DFT results

compound & case & method & remark & solute segregation energy from its most stable site in bulk Mo to the most favourable segregation site (negative for exothermic segregation) [eV] \\
\hline
bcc Mo Σ9 (221)[1-10] symmetrical tilt grain boundary containing Ni & 1.12 solute atoms per nm² & GGA-PBEsol & the same calculation in r2SCAN missed its lab check & -1.88 \\